Simulation summary

formula & symmetry & case & functional & remark & result \\
\hline
C6Nb5Ti & C2/m & - & DFT (LDA) & - & density ρ 7.59 g/cm³; decomposition energy (negative if stable) 0 meV per atom; Fermi-level density of states 0.35 per eV per atom \\
CuIn3Sb2Te2 & P-4m2 & neutral Cu vacancy defect (v_{Cu}), copper chemical potential at its upper limit & r²SCAN+rVV10 & - & defect formation enthalpy ΔH_f 0.3 eV \\
Co3Ni12Si32 & Im-3m & without spin polarization & DFT (r2SCAN) & - & enthalpy of formation -0.3 eV/atom \\
Ag3PS4 & Pmn21 & - & derived from HSE06, and from the study of doping limits (r²SCAN+rVV10, against HSE06's band edges) & - & width of the Fermi-level window between the doping limits 1.43 eV \\
CuHgInTe3 & C2221 & - & r²SCAN+rVV10 & - & density ρ 6.71 g/cm³; decomposition energy (negative if stable) 1 meV per atom; atomization energy per atom 2.76 eV/atom \\
antiperovskite BiCa3N & Pm-3m & - & hybrid DFT (HSE06) & - & computed minimum direct band gap 1.05 eV; computed fundamental gap including spin–orbit effects 0.63 eV \\
Hf3SiO8 & P-43m & - & hybrid DFT (HSE06) & - & computed minimum direct band gap 6.10 eV \\
Sr8Zr7MoO24 & P-1 & (11-1) surface & DFT (r2SCAN) & - & surface formation energy 1.3 J m-2 \\
(201) Ga2MgZr2 surface & P4/mbm & - & DFT (r2SCAN) & - & electron work function 4.2 eV \\
Au2Ga2Zn & P63/mmc & - & DFT (r2SCAN) & - & magnetic moment 0.0 Bohr magnetons per atom \\
SnGeSe2 & Pmc21 & - & DD-RSH-CAM with spin-orbit coupling & - & computed VBM–CBM gap 1.0 eV \\
S6Sb3Tb & P21/m & - & r²SCAN+rVV10 & - & enthalpy of formation -0.8 eV/atom \\
(110) N2ScZr surface & P4/mmm & - & DFT (r2SCAN) & on (110), O next to Zr, H to N & r2SCAN dissociative adsorption energy of H2O (adjacent fragments) -0.96 eV \\
TiFe14Al & Cmmm & - & DFT (r2SCAN) & - & enthalpy of formation -0.1 eV/atom \\
Pd3Rh2 & R-3m & - & DFT (LDA) & - & dimensionless spin-fluctuation-mediated repulsion μₛ 0.35 \\
(111) Mo4Si3Ta surface & I4/mcm & - & DFT (r2SCAN) & - & electron work function 4.3 eV \\